## SrCa₄Au₂ [P2₁/m, no. 11], (100) face, 7.6 Å film
DFT (LDA) results
electron work function: 3.2 eV

## Ag₅Te₂Se [C2/c, no. 15], (110) face, 8.7 Å film
DFT-r2SCAN results
ionization potential: 5.4 eV